{"compound": "In3AlN4", "space_group": "P3m1, #156", "system": "(11-20) slab, 8.6 Å film", "method": "DFT (PBEsol)", "average distance from each atom to its closest neighbor [Å]": 2.011, "z_max − z_min of the slab's atomic positions [Å]": 7.211, "shortest interatomic distance d_min [Å]": 1.799}